DFT results

Task: estimate the vdW-DF2 result for N incorporated on the Se sublattice (NSe) in AgIn₅S₄Se₄ [No. 111] (1 in 8) (remark: doubtful: it includes the strain energy of another functional's geometry).
Answer: substitution energy 2.92 eV

Task: estimate the r2SCAN result for the (100) face of LiRuO₃ [No. 62] (10.3 Å film).
Answer: work function 5.20 eV

Q: What does r2SCAN give for a neutral vacant Sc site (VSc) in ScRh₄Ga₃ [No. 166] (32-atom cell)?
A: The mean outward shift of the defect site's first shell of neighbours is -0.049 Å and the largest shift of a host atom is 0.070 Å.

Q: What does r2SCAN give for RbNaSe [No. 129]?
A: The formation energy is -1.31 eV/atom.

Q: What does PBEsol give for Cu3Au-type ScIr₃?
A: The density of states within about 0.4 eV of the Fermi level is 0.923 states/eV per atom.

Q: What does HSE06 give for the (110) face of WCr₃ [No. 225] (8.2 Å film) (remark: doubtful: it includes the strain energy of another functional's geometry)?
A: The surface energy is 3.77 J/m2.

Q: What does LDA give for V₂W₂BC₃ [No. 8]?
A: The density of states within about 0.4 eV of the Fermi level is 0.514 states/eV per atom.

Q: What does revTPSS give for the (11-20) face of ordered AlP₀.₄As₀.₄Sb₀.₂ [No. 160] (8.0 Å film) (remark: doubtful: it includes the strain energy of another functional's geometry)?
A: The surface energy is 0.67 J/m2.

Q: What does PBEsol give for Fe incorporated on the Li sublattice (FeLi) in ferroelectric LiNbO₃ [No. 161] (1 in 8)?
A: The net spin moment of the cell is 3 μB and the largest spin moment on one atom is 3.176 μB.

Q: What does r2SCAN give for a neutral He interstitial in Sc4ZrO [P-1] (36-atom cell)?
A: The density of states within about 0.4 eV of the Fermi level is 1.017 states/eV per atom.

Q: What does r2SCAN give for a neutral vacant Pd site (VPd) (site 1 of 5) in PtPd₁₂Sn₃ [No. 123] (32-atom cell)?
A: The mean outward shift of the defect site's first shell of neighbours is -0.049 Å and the largest shift of a host atom is 0.079 Å.

Q: What does PBE0 give for a neutral vacant Sr site (VSr) (site 2 of 2) in Sr₃HfFe₂O₉ [No. 164] (45-atom cell)?
A: The calculated widest gap near the Fermi level is 0.824 eV, the calculated gap between filled and empty levels is 0.824 eV, the net spin moment of the cell is 22 μB and the largest spin moment on one atom is 3.936 μB.

Q: What does PET-OMat-S (machine-learned potential) give for ZrNi₂Sn [No. 194]?
A: The formation energy is -0.53 eV/atom.

Task: estimate the PET-OMAD-S+D3(BJ) (machine-learned potential) result for CaRe2O8 [C2/m].
Answer: volume 15.2 Å³/atom

Task: estimate the HSE06 result for the (110) face of CdSe [No. 136] (7.9 Å film).
Answer: calculated smallest direct gap 2.400 eV
Measurements on bulk CdSe (hexagonal, P63mc) find a band gap of 1.75 eV (293 K).

Task: estimate the HSE06 result for the (110) face of Pt₄NiCu₅ [No. 12] (10.9 Å film).
Answer: density of states within about 0.2 eV of the Fermi level 0.341 states/eV per atom, spin polarisation near the Fermi level -8.73 % and largest spin moment on one atom 1.462 μB

Q: What does LDA give for MgCu₂SiS₄ [No. 121] (remark: doubtful: it includes the strain energy of another functional's geometry)?
A: The formation energy is -0.83 eV/atom.

Q: What does r2SCAN give for a neutral P vacancy in BaIr2BP [I4mm] (25-atom cell, from the pure elements)?
A: The formation energy is 2.96 eV.

Task: estimate the mBEEF result for a neutral Al-on-Cr antisite (site 1 of 4) in Zr3Cr8Al [P3m1] (36-atom cell).
Answer: density of states within about 0.4 eV of the Fermi level 1.008 states/eV per atom

Q: What does HISS+SOC give for a (010) film of KLi2Sb (about 14 Å thick (on the ordered crystal's own axes))?
A: The calculated smallest direct gap is 1.729 eV.

Q: What does WC give for the (110) surface of K2GeF6 [Fm-3m] (5.8 Å film)?
A: The ionization energy is 8.28 eV.

Task: estimate the rev-vdW-DF2 result for Al incorporated on the Bi sublattice (site 2 of 2) in Bi$_{3}$Se$_{4}$ [R$\bar{3}$m] (1 in 12).
Answer: density of states within about 0.4 eV of the Fermi level 0.435 states/eV per atom

Task: estimate the MEAM (force field) result for the (001) face of V₁₁Co [No. 71] (6.1 Å film).
Answer: surface energy 2.58 J/m2

Q: What does PET-OMat-S (machine-learned potential) give for Ca substituting for La in MgLaPd2Ga [I-4m2] (1 in 5)?
A: The substitution energy is 0.33 eV.

Q: What does r2SCAN+SOC give for the (100) face of Y₃GeC [No. 63] (5.5 Å film) (remark: doubtful: the cells may differ in a second way, such as a distortion that only some of them made, so their differences needn't come from the stated change)?
A: The surface energy is 1.37 J/m2.

Task: estimate the PBEsol result for the (10-11) face of Mn₃Ge [No. 194] (6.0 Å film) (remark: doubtful).
Answer: density of states within about 0.2 eV of the Fermi level 0.974 states/eV per atom, spin polarisation near the Fermi level 27.82 % and largest spin moment on one atom 2.876 μB

Task: estimate the PBEsol result for FeCo8 [I4/mmm].
Answer: volume 10.5 Å³/atom

Q: What does HSE06 give for the (11-20) face of BaMnP₂Se₈ [No. 147] (9.1 Å film) (remark: doubtful)?
A: The ionization energy is 5.83 eV.

Task: estimate the r2SCAN result for V₃Cr [No. 123].
Answer: lattice constant a 2.927 Å, lattice constant c 5.935 Å, density 6.689 g/cm³, mean distance to the nearest neighbour 2.530 Å and shortest distance between two atoms 2.512 Å

Task: estimate the MACE-MPA-0 (machine-learned potential) result for neutral Li in an interstitial position (Liᵢ) in fluorite PuO₂ (24-atom cell, O-rich).
Answer: formation energy -0.01 eV

Task: estimate the r2SCAN+D3(BJ)-ATM+SOC result for a neutral vacant Pt site (VPt) (site 1 of 4) in Ca₂Pt₇GaP₃ [No. 119] (26-atom cell, from the pure elements) (remark: doubtful: it includes the strain energy of another functional's geometry).
Answer: formation energy 1.23 eV

Task: estimate the r2SCAN result for the (100) face of WCo₂Ni [No. 119] (5.3 Å film) (remark: doubtful).
Answer: work function 4.64 eV